Simulation summary

When a Ga atom (neighbours O at 1.83, 1.91, 1.91, 1.99 and 2.13 Å; H at 2.13 Å; nearest metal Ga at 2.89 Å; 2.13 Å from the defect) at interstitial H (charge 0; as H on metal; nearest metals In at 2.0 Å, Ga at 2.1 Å, Ga at 2.7 Å, Ga at 2.7 Å and In at 2.8 Å) in amorphous InGaZnO4 (cooled at 3 K/ps) is calculated with HSE06 on r2SCAN geometries (remark: a learned potential made the glass; the structure isn't a minimum in HSE06; this form is never the stable one in HSE06), the net s spin on the atom (in its PAW sphere) is -0.004 electrons, the net p spin on the atom (in its PAW sphere) is -0.004 electrons and the net d spin on the atom (in its PAW sphere) is 0.007 electrons.